Q: What does DFT (r2SCAN) give for amorphous silicon yttrium oxynitride (Si₀.₇₂Y₀.₂₈O₁.₂₈₄N₀.₃₈₄) (remark: a learned potential made the glass)?
A: The static dielectric constant is 9.38.

Q: What does DFT (r2SCAN) give for a-La₀.₅₃Zr₀.₄Ta₀.₀₇O₁.₇₇ (remark: a learned potential made the glass)?
A: The static dielectric constant is 24.2.

Task: estimate the DFT (r2SCAN) result for a-Al₀.₄₆Zr₀.₃Si₀.₁₅Hf₀.₀₉O₁.₇₇ (remark: a learned potential made the glass).
Answer: static dielectric constant 13.2

Task: estimate the DFT (r2SCAN) result for a-S₀.₅₈Sb₀.₂₃Ge₀.₁₄As₀.₀₅ (remark: a learned potential made the glass).
Answer: static dielectric constant 13.4